DFT results

| Crystal | Symmetry | Theory | Computed least direct gap [eV] | Computed band gap with spin-orbit coupling [eV] |
|---|---|---|---|---|
| Y3Ba2Si2O8F5 | Pba2 | HSE06 | 6.70 | 6.70 |